First-principles data

| formula | case | method | Si-H bond length in the transition state (breaking bond) [Å] | absolute value of the transition-state imaginary frequency, frozen slab [cm⁻¹] | q_Bader(ads) at the TS [e] | ZPE difference between transition state and initial state [eV] |
|---|---|---|---|---|---|---|
| step SiH₃Cl* → SiH₂Cl* + H* on Cp-precovered CoSi(100) (Co/Si termination, 1.9 Cp nm⁻²) | supercell area of 1.56 nm² | rev-vdW-DF2 | 2.61 | 475 | -0.37 | -0.08 |